First-principles data

Crystal  Symmetry  Theory  Modulus of rigidity (G) [GPa]  Elastic modulus [GPa]
calcium gold antimonide (Ca5Au2Sb)  No. 140  DFT-r2SCAN  19  50